Computed values

the MnRuP2 (001) surface [P2_1/m, monoclinic] (18.0 Å film) was studied in PBEsol (remark: doubtful), where its density of states within about 0.2 eV of the Fermi level equals 0.767 states/eV per atom.

A neutral B vacancy (site 3 of 4) in AlGaB4N6 [Pm] (24-atom cell, from the pure elements) was studied in LDA (remark: doubtful: it includes the strain energy of another functional's geometry), where its formation energy equals 7.62 eV.

Within PBE, the ordered In0.5Al0.5N (11-20) surface [P3m1, trigonal] (8.3 Å film) is found to have an ionization potential of 5.28 eV.

Within LDA, MnFeTe2 [P-3m1] is found to have a density of states within about 0.2 eV of the Fermi level of 0.734 states/eV per atom, a spin polarisation near the Fermi level of -10.08 % and a largest spin moment on one atom of 3.223 μB.